[PBE0@PBE] Bi2STe2, two-dimensional structure (remark: doubtful): ionisation energy = 6.68 eV
[DFT-PBE] WGe3O8 in C2: calculated Eg (direct) = 1.012 eV
[DFT-PBEsol] molybdenum disulfide, two-dimensional structure: hole eff. mass (directional harmonic avg.) = 0.562 m_e, in-plane ⟨Y2D⟩ = 134.2 N/m
[PW91] LiCdO2 in R-3m: calculated bandgap = 0.00 eV
[DFT-PBEsol] LaPrZn6Si4 in P6/mmm: spin polarisation in the vicinity of the Fermi level = 47.96 %, maximum local spin moment = 2.077 μ_B
[SevenNet-0+D3(BJ) (machine-learned potential)] La2AlTaO7 in Cmmm (remark: without LO-TO splitting): highest optical phonon frequency at Γ = 751 cm^-1
[PET-OMat-S+D3(BJ) (machine-learned potential)] GeSSe in P3m1: atomic volume = 21.2 Å³ per atom
[DFT-r2SCAN] AuIn2Sn2 in C2/c, +3.6% uniaxial strain along [001]: atomic volume = 25.3 Å³ per atom